Q: What does r2SCAN + SOC give for Nb2S9 (niobium sulfide) in P-1, no. 2?
A: The spin-orbit-induced spin splitting in the valence band is 0.00 meV, the spin-splitting parameter α of the valence band is 0.00 eV Å, the conduction-band spin splitting is 0.00 meV and the SOC-induced spin-splitting parameter α (conduction band) is 0.00 eV Å.

Q: What does DFT-r2SCAN give for Zr2Zn3In3 intermetallic in Pmmm, no. 47?
A: The Zr 4d electron count per atom (filled states) is 3.6, the centre of gravity of the occupied Zr 4d states with respect to the Fermi energy is -1.91 eV, the Zn 3d electron count per atom (filled states) is 10, the centre of gravity of the occupied Zn 3d states with respect to the Fermi energy is -7.43 eV, the In 5s electron count per atom (filled states) is 1.2 and the centre of gravity of the occupied In 5s states with respect to the Fermi energy is -6.22 eV.

Q: What does DFT-r2SCAN give for Mg14GaBi intermetallic in Amm2, no. 38?
A: The modulus of the bismuth nuclear quadrupole coupling e²Qq/h is 99.9 MHz and the highest Bi NQR frequency is 16.3 MHz.

Task: estimate the DFT-r2SCAN result for LiHgAs in Fddd.
Answer: ΔE(VB1–VB2) 0.00 eV